Task: estimate the ωB97M-V/SMD//B3LYP-D4 with no outer waters result for [SiO2(C6H4NO2)(OH)]²⁻ in aqueous solution (distorted tetrahedral, singlet, ligand bound by 1 ring N; ligand, in any protonation state: picolinate).
Answer: Si–ligand Wiberg bond order (ring N donor) 0.39, WBI for the terminal Si–oxo bond 1.05 and Wiberg index W_Si–OH 0.65